DFT results

Calculations on TaSi3C4 in Amm2, no. 38 (P = 6 GPa) with DFT (r2SCAN) yield an a-axis lattice constant of 3.120 Å, a b of 6.355 Å, a length of lattice vector c of 8.939 Å, a calculated density of 5.869 g/cm3 and an avg. NN distance rNN of 1.903 Å.
With r²SCAN+rVV10, we obtain for Sc7Ni2Te2 in Imm2, no. 44 a calculated energy gap of 0.00 eV.
Calculations on Ti3Ni2Cu in P-3m1, no. 164 with WC (remark: doubtful: it includes the strain energy of another functional's geometry) yield a ΔEf of -0.28 eV per atom.
Calculations on FeCuSi in Cmcm, no. 63 with GAM yield a net magnetization of 0.00 Bohr magnetons per atom.